First-principles data

Crystal & Theory & Coordination bond length Sb-H, central atom to ligand [Å] & Intrinsic atomic orbital charge on the central Sb [e] & net atomic charge of the central antimony atom by Bader partitioning [e] \\
\hline
gaseous SbH2 & PBE0-D3(BJ) & 1.712 & 0.17 & 0.66 \\